Formula & Symmetry & Case & Method & Remark & Result \\
\hline
Ru$_{7}$Rh$_{5}$ & P3m1 & - & r2SCAN meta-GGA & - & density of states within about 0.4 eV of the Fermi level 1.005 states/eV per atom \\
Li2MnTeO6 & C2 & neutral O vacancy (site 3 of 3), 30-atom cell & r2SCAN+rVV10 & - & net spin moment of the cell 9 μB; largest spin moment on one atom 2.613 μB \\
Ti$_{6}$AuGa$_{5}$ & Immm & - & PET-MAD-S 1.6 (machine-learned potential) & - & shear modulus (Hill average) 61.59 GPa; Young's modulus (Hill average) 157.5 GPa; Poisson's ratio (Hill average) 0.278; longitudinal speed of sound in a polycrystal 5.215 km/s; transverse speed of sound in a polycrystal 2.890 km/s; elastic Debye temperature 383.4 K \\
Cd4SSe3 & Pmm2 & neutral F interstitial, 32-atom cell, from the pure elements & HSE06 hybrid DFT & doubtful: it includes the strain energy of another functional's geometry & formation energy -1.09 eV \\
Nb5Ni4P4 & P-1 & Co substituting for Ni, 1 in 8 & PET-OMat-S (machine-learned potential) & - & substitution energy 0.21 eV \\
(100)-oriented SrPd$_{2}$ZnAl surface & I-4m2 & 6.3 Å film & DFT (PBEsol) & - & density of states within about 0.2 eV of the Fermi level 0.507 states/eV per atom \\
BaCa$_{4}$Te$_{2}$Se$_{3}$ & Cm & - & AK13 & doubtful & mean electron effective mass 0.53 m_e \\
(010)-oriented Rb$_{2}$Na$_{3}$Br$_{5}$ surface & C2/m & 4.5 Å film & r2SCAN meta-GGA & - & ionization energy 6.10 eV \\
ScIrCoB2 & I-4m2 & neutral Ir-on-Co antisite, 25-atom cell, from the pure elements & r2SCAN meta-GGA & - & formation energy -0.18 eV \\
TlHgAsS$_{3}$ & Cmce & substitutional Au impurity at the Hg site (AuHg), 1 in 4 & DFT (PBEsol) & doubtful & net spin moment of the cell 0.094 μB; largest spin moment on one atom 0.023 μB \\
Cu$_{3}$In & P6$_{3}$/mmc & substitutional Sn impurity at the In site (SnIn), 1 in 6 & r2SCAN meta-GGA & - & density of states within about 0.4 eV of the Fermi level 0.301 states/eV per atom \\
YRh$_{3}$P & I4mm & neutral P self-interstitial (P$_\text{i}$), 25-atom cell, from the pure elements & DFT (PBEsol) & - & formation energy 0.27 eV \\
(101)-oriented NiCu$_{4}$Al$_{5}$ surface & P4/mmm & 8.7 Å film & DFT-LDA & doubtful & density of states within about 0.2 eV of the Fermi level 0.282 states/eV per atom \\
Cd3ZnSe2Te2 & Amm2 & - & HSE06 hybrid DFT & - & calculated widest gap near the Fermi level 1.316 eV; calculated gap between filled and empty levels 1.316 eV \\
Zr$_{2}$AgAl$_{2}$ & P4/mbm & - & rev-vdW-DF2 & doubtful: it includes the strain energy of another functional's geometry & formation energy -0.38 eV/atom \\
zircon (ZrSiO$_{4}$) & - & substitutional W impurity at the Zr site (WZr), 1 in 8 & r2SCAN meta-GGA & doubtful & largest spin moment on one atom 1.201 μB \\